First-principles data

the gas-phase dissociation C3H8 → iPr + H, parent molecule: propane by ωB97M-V//ωB97X-D3(BJ) (remark: not checked against measurements) -> D_0 4.13 eV
H/Ru(0001) (1 ML, fcc hollow), F atom (bonded to Ru of the surface; F-surface Ru 2.10 Å) of reacted ClF3 (split into ClF2 (on Ru) and F (on Ru)), 0.99 nm⁻² coverage by PBEsol ΔSCF on r2SCAN+rVV10 geometries (remark: not checked against measurements; other products may be lower) -> F 1s XPS chemical shift (work function of the adsorbate-free surface added) from the average of the chemically distinct F atoms bonded to Cl in gas-phase ClF3 -5.43 eV